Task: estimate the vdW-DF2 result for Ag1 Mg3 Nb6 (space group Amm2).
Answer: density of states within about 0.2 eV of the Fermi level 0.744 states/eV per atom

Task: estimate the vdW-DF-cx result for Co7 Ti3 (space group C2/m) (under 5 GPa).
Answer: density of states within about 0.2 eV of the Fermi level 1.097 states/eV per atom

Task: estimate the DFT-HSE06 result for N1 Ta1 Ti1 (space group P4/nmm).
Answer: density of states within about 0.2 eV of the Fermi level 0.427 states/eV per atom

Q: What does DFT-PBEsol give for Mg2NiAl (space group P63/mmc) (-0.75% uniaxial strain along [1-100])?
A: The density of states within about 0.2 eV of the Fermi level is 0.343 states/eV per atom, the energy relative to the unstrained cell is 0.294 meV/atom and the uniaxial stress, positive in tension is -0.795 GPa.

Task: estimate the WC result for Cu1 Sb3 Zr2 (space group P-4m2).
Answer: density of states within about 0.2 eV of the Fermi level 0.595 states/eV per atom

Task: estimate the DFT-r2SCAN result for Al2 Au2 C3 (space group R3m) (under 4.5 GPa).
Answer: density of states within about 0.2 eV of the Fermi level 0.373 states/eV per atom

Q: What does rev-vdW-DF2 give for TiTe2 (titanium ditelluride) (space group P6_3/mmc)?
A: The density of states within about 0.2 eV of the Fermi level is 0.509 states/eV per atom.

Task: estimate the OFR2 result for Ni3Ag2In (space group C2) (at 20 GPa).
Answer: density of states within about 0.2 eV of the Fermi level 0.687 states/eV per atom

Q: What does AM05 give for Mo1 N2 Ru3 (space group P3m1)?
A: The density of states within about 0.2 eV of the Fermi level is 0.758 states/eV per atom.

Task: estimate the SG4 result for SrRhNiBiSb (space group P4/nmm).
Answer: density of states within about 0.2 eV of the Fermi level 0.718 states/eV per atom

Q: What does DFT-PBEsol give for Ag1 Au3 In1 (space group P-1) (in the AgCu3In lattice) (remark: doubtful)?
A: The density of states within about 0.2 eV of the Fermi level is 0.238 states/eV per atom.

Q: What does DFT (LDA) give for CsCl-type InSe (space group Pm-3m)?
A: The density of states within about 0.2 eV of the Fermi level is 0.477 states/eV per atom and the mean Fermi velocity is 6.951 10⁵ m/s.

Q: What does DFT (LDA) give for Cd1 Mg1 Si2 Sr1 (space group P4_2/mmc)?
A: The density of states within about 0.2 eV of the Fermi level is 0.339 states/eV per atom.

Q: What does DFT-r2SCAN give for CsCl-type rhodium aluminide?
A: The density of states within about 0.2 eV of the Fermi level is 0.261 states/eV per atom and the mean Fermi velocity is 5.879 10⁵ m/s.

Q: What does AM05 give for Fe2Pd3Ni3 (space group Pm) (-1.5% biaxial strain in the (001) plane)?
A: The density of states within about 0.2 eV of the Fermi level is 1.024 states/eV per atom, the spin polarisation near the Fermi level is -61.28 % and the largest spin moment on one atom is 2.755 μB.

Q: What does DFT-r2SCAN give for Mg3 Pd2 Y1 (space group P6/mmm) (in the YNi2Mg3 lattice)?
A: The density of states within about 0.2 eV of the Fermi level is 0.539 states/eV per atom.

Task: estimate the DFT-PBEsol result for Ba2VO4 (space group I4/mmm).
Answer: density of states within about 0.2 eV of the Fermi level 0.393 states/eV per atom, spin polarisation near the Fermi level 82.85 %, shear modulus (Hill average) 55.97 GPa, Young's modulus (Hill average) 144.7 GPa, elastic constant C11 209.0 GPa and elastic constant C12 86.22 GPa

Q: What does DFT-r2SCAN give for Mo2 Ta1 (space group Fd-3m) (in the TaV2 lattice)?
A: The density of states within about 0.2 eV of the Fermi level is 0.980 states/eV per atom, the shear modulus (Hill average) is 71.85 GPa, the Young's modulus (Hill average) is 203.3 GPa, the elastic constant C11 is 464.3 GPa, the elastic constant C12 is 362.1 GPa and the elastic constant C44 is 90.30 GPa.

Q: What does rev-vdW-DF2 give for C2 Si1 Ti1 (space group Pmm2) (in the PbSiC2 lattice)?
A: The density of states within about 0.2 eV of the Fermi level is 0.672 states/eV per atom.

Q: What does DFT-HSE06 give for C1 Pb3 (space group Cmme)?
A: The density of states within about 0.2 eV of the Fermi level is 0.331 states/eV per atom.

Task: estimate the DFT-PBEsol result for Al1 Cu1 Pt2 (space group P2/m) (-2% uniaxial deformation along [001]).
Answer: density of states within about 0.2 eV of the Fermi level 0.491 states/eV per atom, mean Fermi velocity 4.915 10⁵ m/s, energy relative to the unstrained cell 2.108 meV/atom and uniaxial stress, positive in tension -1.920 GPa

Q: What does DFT-r2SCAN give for Y3ZrRh4 (space group P4/mmm) (remark: doubtful: the k-mesh, or the interpolation on it, may be too coarse)?
A: The density of states within about 0.2 eV of the Fermi level is 0.471 states/eV per atom.

Task: estimate the r2SCAN+rVV10 result for Fe1 Mn5 (space group Cm) ((100) biaxial strain, ε∥ = +1.6%, ε⊥ = 0).
Answer: density of states within about 0.2 eV of the Fermi level 1.220 states/eV per atom

Q: What does r2SCAN+SOC give for VPd2 (space group Immm) (+2% biaxial strain in the (010) plane)?
A: The density of states within about 0.2 eV of the Fermi level is 0.831 states/eV per atom and the mean Fermi velocity is 3.844 10⁵ m/s.